Simulation summary

formula	space group	system	theory	result
W$_3$Mo$_3$Al$_2$	Pmm2	vanadium-for-tungsten substitution (site 1 of 2), site fraction 1/12	DFT (r2SCAN)	lattice constant a 4.925 Å; lattice constant b 4.993 Å; lattice constant c 4.935 Å; mean distance from the doped site to its 14 nearest neighbours 2.865 Å; change in volume per atom -0.512 %
Hf$_5$Rh$_4$Cu	P4/mmm	-	DFT (r2SCAN)	lattice constant a 3.284 Å; lattice constant c 15.86 Å; density 13.27 g/cm³; mean distance to the nearest neighbour 2.802 Å; shortest distance between two atoms 2.797 Å